crystal & space group & method & result \\
\hline
Sn$_3$InIr & Pmma & r2SCAN meta-GGA & Im ε$_{inter}$ at ħω = 3 eV 14; Im ε$_{inter}$ at ħω = 5 eV 8.3 \\
NiRhCu6 & P4/mmm & r2SCAN meta-GGA & Im ε$_{inter}$ at ħω = 0.5 eV 78; Im ε$_{inter}$ at ħω = 0.75 eV 48; Im ε$_{inter}$ at ħω = 1 eV 37; Im ε$_{inter}$ at ħω = 1.25 eV 25; Im ε$_{inter}$ at ħω = 1.5 eV 21; Im ε$_{inter}$ at ħω = 2 eV 18 \\
Rh2CoAl & P4/mmm & r2SCAN meta-GGA & Im ε$_{inter}$ at ħω = 0.5 eV 30; Im ε$_{inter}$ at ħω = 0.75 eV 30; Im ε$_{inter}$ at ħω = 1 eV 34; Im ε$_{inter}$ at ħω = 1.25 eV 29; Im ε$_{inter}$ at ħω = 1.5 eV 25; Im ε$_{inter}$ at ħω = 2 eV 23 \\
Sn$_4$AgPt$_3$Y$_2$ & P$\bar{4}$m2 & r2SCAN meta-GGA & Im ε$_{inter}$ at ħω = 3 eV 12; Im ε$_{inter}$ at ħω = 5 eV 7.0 \\